Simulation summary

At the DFT-r2SCAN level, MnP4 (C2/c) shows a density of 3.98 g/cm³, an energy above competing phases of 23 meV/atom, a cohesive energy of 3.68 eV/atom and a states at Fermi level of 0.02 per eV per atom. Measurements on MnP4 (monoclinic, eight-layer stacking variant, C2/c) find a density of 4.09 g/cm³ (directly measured density).